First-principles data

Q: What does GGA-PBEsol give for the (110) surface of CaRhN in P4/mmm (film thickness 12.6 Å)?
A: The electron work function is 3.5 eV.

Task: estimate the GGA-PBEsol result for a (110) film of Yb2Si2O7 (about 11 Å thick).
Answer: a-axis lattice constant 4.758 angstrom, lattice parameter b 5.585 angstrom, average nearest-neighbor distance ⟨dNN⟩ 1.732 angstrom and thickness t measured between outermost atomic centres 9.585 angstrom

Q: What does HSE give for Zr_Sc (site 3 of 3) in Sc3In2GaN6 in Pm (sublattice concentration 1/12)?
A: The calculated largest energy gap near the Fermi level is 1.839 eV and the calculated HOMO-LUMO gap is 0.000 eV.

Task: estimate the r²SCAN result for Sc substituting for Y (next to 1 Sn, 6 Y and 7 Zn) in Y6Zn5Sn in Immm (8.33% Sc).
Answer: N(E) within ~0.4 eV of EF 0.654 states/eV per atom

Q: What does r²SCAN give for the (010) surface of Sc3SiTe2 in C2/m (6.0 Å film)?
A: The average nearest-neighbor distance ⟨dNN⟩ is 2.775 angstrom, the vertical distance between the film's topmost and bottommost nuclei is 4.244 angstrom and the shortest interatomic contact is 2.659 angstrom.

Q: What does r²SCAN give for the (100) surface of BaZnTiSe4 in P4/nbm (4.1 Å film)?
A: The surface energy γ is 0.3 J/m2.

Q: What does DFT-LDA give for the (010) surface of Pb3S2Te in C2/c (film thickness 6.5 Å)?
A: The electron work function is 4.7 eV.

Task: estimate the HSE06+D3(BJ) result for Hf_i⁰ in Hf2NbS3Te3 in P3m1 (36-atom cell, μi = μi(pure element)) (remark: doubtful: it includes the strain energy of another functional's geometry).
Answer: formation energy -2.6 eV